Simulation summary

## Na3TeO3F3 in R3, rhombohedral
MACE-MPA-0+D3(BJ) (machine-learned potential) results
remark: without LO-TO splitting
highest-frequency Γ mode without LO–TO splitting: 748 cm⁻¹

## Sc3CuGaAl2Ge2 in Amm2, orthorhombic
PET-OMat-S (machine-learned potential) results
remark: without LO-TO splitting
highest-frequency Γ mode without LO–TO splitting: 320 cm⁻¹

## CdZnSSe in P-4m2, on the lattice of MgZnSSe
N12 results
remark: without LO-TO splitting
highest-frequency Γ mode without LO–TO splitting: 318 cm⁻¹

## ZnGeSb in P-3m1, trigonal
hybrid DFT (HSE06) results
remark: without LO-TO splitting
highest-frequency Γ mode without LO–TO splitting: 233 cm⁻¹